Within BLYP, the (001) surface of Mn2Pd3 (space group I4/mmm) (15.5 Å film) (remark: not the ground state; doubtful: it includes the strain energy of another functional's geometry) is found to have a surface energy of 0.9 J m-2. The (10-10) facet of Cs3ClBr2 (space group P-3m1, #164) (8.7 Å film) was studied in DFT (PBEsol), where its surface energy equals 0.3 J m-2. Within DFT (r2SCAN), the (110) surface of RhCo (space group I41/amd) (9.0 Å film) is found to have a surface energy of 2.3 J m-2. The (100) surface of LaHS2 (space group P21/m) (15.6 Å film) was studied in DFT (PBEsol), where its surface energy equals 0.6 J m-2. Within HISS, the (101) facet of TiNb4Mo5 (space group P4/mmm, #123) (12.5 Å film) (remark: doubtful: it includes the strain energy of another functional's geometry) is found to have a surface energy of 3.0 J m-2. The (110) facet of half-Heusler HfRuSb (8.8 Å film) was studied in HISS (remark: doubtful: it includes the strain energy of another functional's geometry), where its surface energy equals 1.6 J m-2. Within DFT (r2SCAN), the (101) facet of La4YGa5 (space group P4/mmm, #123) (14.4 Å film) is found to have a surface energy of 1.2 J m-2. The (110) facet of Ti2FePt (space group P4/mmm, #123) (4.0 Å film) was studied in hybrid DFT (HSE06) (remark: doubtful: it includes the strain energy of another functional's geometry), where its surface energy equals 2.3 J m-2. Within DFT (r2SCAN), the (110) surface of Y8Al (space group I4/mmm) (14.8 Å film) is found to have a surface energy of 1.0 J m-2. Within MS-B86bl, the (100) facet of BaAg2Sn2 (space group I4/mmm, #139) (7.2 Å film) (remark: doubtful: it includes the strain energy of another functional's geometry) is found to have a surface energy of 0.7 J m-2. Within DFT (PBEsol), the (110) facet of Ti4TaAl5 (space group P2/m, #10) (7.7 Å film) is found to have a surface energy of 2.2 J m-2. Within DFT (PBEsol), the (010) facet of WTi2VC4 (space group C2/m, #12) (6.0 Å film) is found to have a surface energy of 3.5 J m-2.